Computed values

Q: What does r2SCAN give for TaNb2O6 (tantalum niobium oxide) (space group P42/mnm) (remark: has imaginary modes)?
A: The minimum phonon frequency (negative if imaginary) is -67 cm⁻¹.

Task: estimate the r2SCAN+U result for hexagonal NiSrO3 (remark: has imaginary modes).
Answer: minimum phonon frequency (negative if imaginary) -68 cm⁻¹, upper limit of the phonon spectrum 690 cm⁻¹ and highest zone-centre LO frequency 683 cm⁻¹